## calcium pyroniobate [Cmc2_1, no. 36]
DFT-r2SCAN results
11 component of the elastic stiffness tensor in Voigt notation: 292 GPa
12 component of the elastic stiffness tensor in Voigt notation: 64.6 GPa
13 component of the elastic stiffness tensor in Voigt notation: 117 GPa
22 component of the elastic stiffness tensor in Voigt notation: 148 GPa
23 component of the elastic stiffness tensor in Voigt notation: 57.7 GPa
33 component of the elastic stiffness tensor in Voigt notation: 194 GPa

## lead aluminate [Ama2, no. 40]
DFT-r2SCAN results
44 component of the elastic stiffness tensor in Voigt notation: 26.1 GPa
55 component of the elastic stiffness tensor in Voigt notation: 48.2 GPa
66 component of the elastic stiffness tensor in Voigt notation: 42.3 GPa

## ZnCl2 [I-42d]
r2SCAN+rVV10 and r2SCAN results
11 component of the elastic stiffness tensor in Voigt notation: 21.9 GPa
12 component of the elastic stiffness tensor in Voigt notation: 8.9 GPa
13 component of the elastic stiffness tensor in Voigt notation: 16.6 GPa
33 component of the elastic stiffness tensor in Voigt notation: 31.9 GPa
44 component of the elastic stiffness tensor in Voigt notation: 16.0 GPa
66 component of the elastic stiffness tensor in Voigt notation: 10.4 GPa

## cadmium germanium nitride [I-42d, no. 122]
DFT-r2SCAN results
11 component of the elastic stiffness tensor in Voigt notation: 249 GPa
12 component of the elastic stiffness tensor in Voigt notation: 123 GPa
13 component of the elastic stiffness tensor in Voigt notation: 138 GPa
33 component of the elastic stiffness tensor in Voigt notation: 188 GPa
44 component of the elastic stiffness tensor in Voigt notation: 110 GPa
66 component of the elastic stiffness tensor in Voigt notation: 95.3 GPa

## FeTa3(PO4)6 [R3, no. 146]
r2SCAN+U and HSE06 results
11 component of the elastic stiffness tensor in Voigt notation: 147 GPa
12 component of the elastic stiffness tensor in Voigt notation: 29.0 GPa
13 component of the elastic stiffness tensor in Voigt notation: 50.6 GPa
33 component of the elastic stiffness tensor in Voigt notation: 70.4 GPa
44 component of the elastic stiffness tensor in Voigt notation: 54.9 GPa
14 component of the elastic stiffness tensor in Voigt notation: -11.7 GPa

## ordered Mg0.6Hg0.4Se [I-4m2, no. 119]
r2SCAN+rVV10 and r2SCAN results
11 component of the elastic stiffness tensor in Voigt notation: 77.3 GPa
12 component of the elastic stiffness tensor in Voigt notation: 32.7 GPa
13 component of the elastic stiffness tensor in Voigt notation: 46.2 GPa
33 component of the elastic stiffness tensor in Voigt notation: 60.4 GPa
44 component of the elastic stiffness tensor in Voigt notation: 22.3 GPa
66 component of the elastic stiffness tensor in Voigt notation: 8.9 GPa

## selenium monosulfide [C2, no. 5]
r2SCAN+rVV10 and r2SCAN results
44 component of the elastic stiffness tensor in Voigt notation: 13.3 GPa
55 component of the elastic stiffness tensor in Voigt notation: 4.1 GPa
66 component of the elastic stiffness tensor in Voigt notation: 4.2 GPa
15 component of the elastic stiffness tensor in Voigt notation: 0.0 GPa
25 component of the elastic stiffness tensor in Voigt notation: 0.8 GPa
35 component of the elastic stiffness tensor in Voigt notation: -0.7 GPa

## BaZnOTe [P63mc]
r2SCAN+rVV10 and r2SCAN results
11 component of the elastic stiffness tensor in Voigt notation: 91.8 GPa
12 component of the elastic stiffness tensor in Voigt notation: 46.9 GPa
13 component of the elastic stiffness tensor in Voigt notation: 27.8 GPa
33 component of the elastic stiffness tensor in Voigt notation: 74.0 GPa
44 component of the elastic stiffness tensor in Voigt notation: 25.2 GPa

## BaAg2SiTe2Se2 [C2]
r2SCAN+rVV10 and r2SCAN results
46 component of the elastic stiffness tensor in Voigt notation: -1.4 GPa

## Mg2InVN4 [Pmn2_1, no. 31]
DFT-r2SCAN results
11 component of the elastic stiffness tensor in Voigt notation: 239 GPa
12 component of the elastic stiffness tensor in Voigt notation: 111 GPa
13 component of the elastic stiffness tensor in Voigt notation: 102 GPa
22 component of the elastic stiffness tensor in Voigt notation: 229 GPa
23 component of the elastic stiffness tensor in Voigt notation: 93.8 GPa
33 component of the elastic stiffness tensor in Voigt notation: 212 GPa

## Ga4SnS7 [Pc]
DFT-r2SCAN results
44 component of the elastic stiffness tensor in Voigt notation: 19.7 GPa
55 component of the elastic stiffness tensor in Voigt notation: 12.9 GPa
66 component of the elastic stiffness tensor in Voigt notation: 16.4 GPa
15 component of the elastic stiffness tensor in Voigt notation: -0.1 GPa
25 component of the elastic stiffness tensor in Voigt notation: -1.0 GPa
35 component of the elastic stiffness tensor in Voigt notation: -5.3 GPa

## AgGaSnS4 [I-4, no. 82]
r2SCAN+rVV10 and r2SCAN results
11 component of the elastic stiffness tensor in Voigt notation: 52.0 GPa
12 component of the elastic stiffness tensor in Voigt notation: 23.2 GPa
13 component of the elastic stiffness tensor in Voigt notation: 35.6 GPa
33 component of the elastic stiffness tensor in Voigt notation: 53.8 GPa
44 component of the elastic stiffness tensor in Voigt notation: 25.2 GPa
66 component of the elastic stiffness tensor in Voigt notation: 20.6 GPa

## Cu2GeS3 [Cmc21]
DFT-r2SCAN results
44 component of the elastic stiffness tensor in Voigt notation: 27.8 GPa
55 component of the elastic stiffness tensor in Voigt notation: 32.0 GPa
66 component of the elastic stiffness tensor in Voigt notation: 35.6 GPa

## Al3AsTe3 [Cm, no. 8]
r2SCAN+rVV10 and r2SCAN results
11 component of the elastic stiffness tensor in Voigt notation: 93.9 GPa
12 component of the elastic stiffness tensor in Voigt notation: 13.7 GPa
13 component of the elastic stiffness tensor in Voigt notation: 23.6 GPa
22 component of the elastic stiffness tensor in Voigt notation: 94.3 GPa
23 component of the elastic stiffness tensor in Voigt notation: 26.5 GPa
33 component of the elastic stiffness tensor in Voigt notation: 79.3 GPa

## wurtzite-stannite Cu2MnSiS4
r2SCAN and PBEsol+U results
44 component of the elastic stiffness tensor in Voigt notation: 26.3 GPa
55 component of the elastic stiffness tensor in Voigt notation: 26.3 GPa
66 component of the elastic stiffness tensor in Voigt notation: 27.5 GPa

## Cu3VTe2Se2 [Cmm2]
DFT-r2SCAN results
44 component of the elastic stiffness tensor in Voigt notation: 20.4 GPa
55 component of the elastic stiffness tensor in Voigt notation: 19.4 GPa
66 component of the elastic stiffness tensor in Voigt notation: 24.1 GPa

## Sr4Sb6O19 [I23, no. 197]
DFT-r2SCAN results
11 component of the elastic stiffness tensor in Voigt notation: 207 GPa
12 component of the elastic stiffness tensor in Voigt notation: 37.0 GPa
44 component of the elastic stiffness tensor in Voigt notation: 34.2 GPa

## AgGaSnSe4 [I-4, no. 82]
r2SCAN+rVV10 and r2SCAN results
16 component of the elastic stiffness tensor in Voigt notation: 0.6 GPa

## SrAg2SiS4 [I222]
DFT-r2SCAN results
11 component of the elastic stiffness tensor in Voigt notation: 111 GPa
12 component of the elastic stiffness tensor in Voigt notation: 48.9 GPa
13 component of the elastic stiffness tensor in Voigt notation: 41.3 GPa
22 component of the elastic stiffness tensor in Voigt notation: 62.9 GPa
23 component of the elastic stiffness tensor in Voigt notation: 35.2 GPa
33 component of the elastic stiffness tensor in Voigt notation: 62.4 GPa

## aluminum monoxycarbide [Pna2_1, no. 33]
DFT-r2SCAN results
44 component of the elastic stiffness tensor in Voigt notation: 87.4 GPa
55 component of the elastic stiffness tensor in Voigt notation: 93.7 GPa
66 component of the elastic stiffness tensor in Voigt notation: 77.9 GPa

## Zn3Ga2Se6 [R3]
DFT-r2SCAN results
11 component of the elastic stiffness tensor in Voigt notation: 77.9 GPa
12 component of the elastic stiffness tensor in Voigt notation: 30.8 GPa
13 component of the elastic stiffness tensor in Voigt notation: 23.1 GPa
33 component of the elastic stiffness tensor in Voigt notation: 109 GPa
44 component of the elastic stiffness tensor in Voigt notation: 23.8 GPa
14 component of the elastic stiffness tensor in Voigt notation: 0.1 GPa

## Cd3O2S [Cc, no. 9]
DFT-r2SCAN results
11 component of the elastic stiffness tensor in Voigt notation: 119 GPa
12 component of the elastic stiffness tensor in Voigt notation: 78.7 GPa
13 component of the elastic stiffness tensor in Voigt notation: 67.5 GPa
22 component of the elastic stiffness tensor in Voigt notation: 119 GPa
23 component of the elastic stiffness tensor in Voigt notation: 72.4 GPa
33 component of the elastic stiffness tensor in Voigt notation: 118 GPa

## lithium scandium pyrophosphate [P2_1, no. 4]
DFT-r2SCAN results
11 component of the elastic stiffness tensor in Voigt notation: 120 GPa
12 component of the elastic stiffness tensor in Voigt notation: 35.5 GPa
13 component of the elastic stiffness tensor in Voigt notation: 44.4 GPa
22 component of the elastic stiffness tensor in Voigt notation: 115 GPa
23 component of the elastic stiffness tensor in Voigt notation: 47.8 GPa
33 component of the elastic stiffness tensor in Voigt notation: 113 GPa

## CaMn(SeO4)2 [I-4m2]
r2SCAN+U and HSE06 results
11 component of the elastic stiffness tensor in Voigt notation: 133 GPa
12 component of the elastic stiffness tensor in Voigt notation: 25.7 GPa
13 component of the elastic stiffness tensor in Voigt notation: 62.2 GPa
33 component of the elastic stiffness tensor in Voigt notation: 215 GPa
44 component of the elastic stiffness tensor in Voigt notation: 39.4 GPa
66 component of the elastic stiffness tensor in Voigt notation: 11.1 GPa